Calculated properties

| compound | symmetry | case | theory | mean density of states in a window of roughly ±0.2 eV centred on E_F [states/eV per atom] | total energy per atom referenced to zero strain [meV/atom] | stress along the uniaxial loading direction (positive for tension) [GPa] |
|---|---|---|---|---|---|---|
| ordered Hf0.2Zr0.8Zn | P4/mmm | +1.6% uniaxial strain along [100], other dimensions held | DFT (r2SCAN) | 0.261 | 2.105 | 2.293 |